Simulation summary

We ran r²SCAN shifted to the HSE06 gap on BaTa6O16 in Amm2 and found that its refractive index n (λ → ∞) is 2.15, its optical dielectric constant is 4.61, its refractive index n (λ = 589 nm) is 2.21, its long-wavelength refractive-index anisotropy is 0.214, its double refraction for 589 nm light is 0.251 and its Abbe no. is 25. When C6H6N2O5 in P-1 is calculated with r²SCAN+rVV10 shifted to the HSE06 gap, the refractive index n (λ → ∞) is 1.73, the optical dielectric constant is 2.99, the refractive index n (λ = 589 nm) is 1.77, the long-wavelength refractive-index anisotropy is 0.423, the double refraction for 589 nm light is 0.462 and the Abbe no. is 27. We ran r²SCAN shifted to the HSE06 gap on MgHfMoO6 in P42nm and found that its refractive index n (λ → ∞) is 2.31, its optical dielectric constant is 5.35, its refractive index n (λ = 589 nm) is 2.44, its long-wavelength refractive-index anisotropy is 0.075, its double refraction for 589 nm light is 0.068 and its Abbe no. is 13. When Br8 Co2 K1 Na1 in P1 is calculated with r²SCAN+U+rVV10 shifted to the HSE06 gap, the refractive index n (λ → ∞) is 2.03, the optical dielectric constant is 4.10, the refractive index n (λ = 589 nm) is 2.58, the long-wavelength refractive-index anisotropy is 0.028, the double refraction for 589 nm light is 0.402 and the photon energy hν at the 1 per micron onset of direct absorption is 2.10 eV.